{"compound": "Ce2Ni2Zn", "space_group": "Immm", "system": "(011) surface", "method": "r2SCAN", "surface energy σ [J/m2]": 0.91}
{"compound": "Lu5Pt3 (10-12)", "space_group": "P63/mcm, No. 193", "method": "r2SCAN", "surface energy σ [J/m2]": 1.05}
{"compound": "Rb2MoO4 (rubidium molybdate)", "space_group": "Pnma, No. 62", "system": "(111)-oriented surface", "method": "r2SCAN+rVV10", "surface energy σ [J/m2]": 0.38}
{"compound": "ThPdGa5", "space_group": "P4/mmm", "system": "(112) surface", "method": "r2SCAN", "surface energy σ [J/m2]": 0.98}
{"compound": "Ta2Nb2C3 (001)", "space_group": "C2/m, No. 12", "method": "r2SCAN", "surface energy σ [J/m2]": 2.51}
{"compound": "sulvanite-type copper vanadium selenide (100)", "method": "r2SCAN", "remark": "may be polar", "surface energy σ [J/m2]": 0.62}
{"compound": "cubic Laves phase SrPd2", "space_group": "Fd-3m", "system": "(331) surface", "method": "r2SCAN", "surface energy σ [J/m2]": 1.07}
{"compound": "GeSe2", "space_group": "Fdd2", "system": "(111) surface", "method": "r2SCAN", "surface energy σ [J/m2]": 0.15}
{"compound": "Sr2Pd4Zn5 (131)", "space_group": "Fmmm, No. 69", "method": "r2SCAN", "surface energy σ [J/m2]": 0.95}
{"compound": "LiTeBr4 (112)", "space_group": "Cccm, No. 66", "method": "r2SCAN+rVV10", "surface energy σ [J/m2]": 0.19}
{"compound": "HoNiSi2 (131)", "space_group": "Cmcm, No. 63", "system": "spin-restricted", "method": "r2SCAN", "surface energy σ [J/m2]": 1.47}
{"compound": "AgZn3InS5 (011)", "space_group": "P1, No. 1", "method": "r2SCAN+rVV10", "surface energy σ [J/m2]": 0.56}